the aqueous cleavage of the Si-Si bond of Si(SiH3)(OH)2-SiH3 (a cluster model of silicon) by water, no further explicit waters, etchant at 1 mol/L, direct path with no adduct | PBE0-D3(BJ)/SMD//B3LYP-D4 (remark: this method missed its lab check; the change with temperature is unreliable) | log10(k_Eyring/s⁻¹) per bond at 80 °C in pure water -8.3 | log10(k_Eyring/s⁻¹) per bond at 160 °C in pure water -5.2